compound  symmetry  functional  remark  result
FeZn  P4/mmm  r²SCAN  -  largest atomic magnetic moment 2.73 Bohr magnetons; saturation magnetization 1.17 T; abs(P(E_F)) 38 %; energy change from FM to the most stable non-FM ordering 49 meV per magnetic atom
Ba3Sn2  P4/mbm  r²SCAN  the magnetic order is undecided  largest atomic magnetic moment 0.08 Bohr magnetons; saturation magnetization 0.02 T; abs(P(E_F)) 31 %